Calculated properties

YAG (Y3Al5O12) (Ia-3d), Cr substituting for Y by DFT-r2SCAN => local moment on the Cr atom (charge 0, in its PAW sphere) 2.70 μB, local moment on the Cr atom (charge -1, in its PAW sphere) 3.43 μB